crystal; space group; system; method; remark; result
gaseous ZrMe(NMe2)3; -; -; PBE0-D3(BJ); -; "R(Zr-C), central atom-ligand 2.263 Å; R(Zr-N), central atom-ligand 2.035 Å; intrinsic atomic orbital charge on the central Zr 1.37 e; net atomic charge of the central zirconium atom by Bader partitioning 2.33 e"
Cu self-adatom on Cu(100) with 25 at.% Al in the outermost layer; -; -; transition-state theory on RPBE with r2SCAN+rVV10's prefactor; "not checked against measurements; the added element's arrangement is assumed"; "single-path hopping rate in the most favorable direction at 25 °C 2400 s⁻¹; single-path hopping rate in the most favorable direction at 100 °C 170000 s⁻¹; single-path hopping rate in the most favorable direction at 250 °C 2.2e+07 s⁻¹; single-path hopping rate in the most favorable direction at 400 °C 3.2e+08 s⁻¹"
Mo atom at an interstitial site inside a suspended 2H-MoSe2 monolayer; -; -; DFT-HSE06; -; "preferred charge state when the Fermi level lies at the middle of the band gap 0.00 e; upper limit of the stable charge-state range 1 e; smallest stable q (signed) -1 e"
a-In-Zn-O (cation ratio In:Zn = 2:1); -; "In atom (bonded to 6 O; 3.72 Å from the defect) at interstitial H (charge -1; as a hydroxyl; nearest metals In at 2.6 Å, Zn at 2.7 Å, In at 2.7 Å, In at 2.7 Å and Zn at 2.8 Å)"; DFT-r2SCAN; "not checked against measurements; a learned potential made the glass; it may ionize in a larger cell; metals trap two of the electrons, and in HSE06 such forms are almost never as stable as charge +1; without the cell's charged background, about 0.2 eV higher per unit of positive charge; with the core hole its sign may differ"; "In 1s BE shift (initial state only) vs. mean In BE of the defect-free film 0.03 eV; In 1s BE shift (initial state only, same atom, defective minus pristine) -0.07 eV"
ZrN; Fm-3m; Zr migration by the vacancy mechanism, self-diffusion, rich limits set by the pure elements or spontaneous vacancies, ignoring other compounds; RPBE on r2SCAN geometries; "the same calculation in r2SCAN missed its lab check; diffusion in real samples may be far faster"; "diffusion activation energy at the equilibrium vacancy concentration under Zr-rich conditions 6.14 eV; diffusion activation energy at the equilibrium vacancy concentration under N-rich conditions 4.17 eV"
a-Si3N4 with 4.3 NH2/nm² and 4.3 NH/nm²; -; "reaction N-H* + HfCp(NMe2)3 → N-Hf(C5H5)(NMe2)2* + HNMe2 (HfCp(NMe2)3 = (cyclopentadienyl)tris(dimethylamido)hafnium) at a full inhibitor layer of butylamine (bound by BuNH2 → C4H11N*; 1.7 per nm²), less one molecule per cell,, simulation cell cross-section 1.16 nm²"; r2SCAN+rVV10; "one patch of a glass that a learned potential made; the slab has a lower form"; "TS H···N distance, shorter reacting contact 1.29 Å; longer reacting H-N distance at the transition state 1.32 Å; TS Hf···N distance, shorter reacting contact 2.29 Å; longer reacting Hf-N distance at the transition state 2.35 Å"
Ta in place of Hf paired with N in place of O at the 180° domain wall on (010) in polar orthorhombic (Pca21) HfO2; -; Pbca-type DW (tetragonal-mode reversal, no polar-layer shift), charge state 0, complex at (0, 0, 0) and (0.25, -0.25, 0.25) of the nonpolar parent, 3-coordinate O site, 53 Å² of DW per complex; r2SCAN+rVV10; -; "shortest N bond length in the preferred domain 1.91 Å; Bader atomic charge of N in the domain where it is most stable -1.61 e"
reaction Mo((CH3)3CN)2(N(CH3)2)2* → Mo((CH3)3CN)2(N(CH3)2)* + N(CH3)2* on Mo(110); -; -; harmonic transition-state theory on optB88-vdW//rev-vdW-DF2; the same calculation in rev-vdW-DF2 missed its lab check on barriers; "decadic logarithm of the forward rate coefficient in s⁻¹ at 200 °C 6.1; decadic logarithm of the forward rate coefficient in s⁻¹ at 300 °C 7.4; decadic logarithm of the forward rate coefficient in s⁻¹ at 400 °C 8.3; common logarithm of the rate constant of the back reaction in s⁻¹ per site, at 300 °C and unit coverages -2.3; log10 of the reaction probability per incident gas molecule at 300 °C 0.0"